Crystal  Space group  measured  Method  Computed maximum bandgap in the neighbourhood of the Fermi energy [eV]  Computed E_LUMO − E_HOMO [eV]
SnI2  C2/m  band gap = 2.4 eV  HSE06  2.227  2.227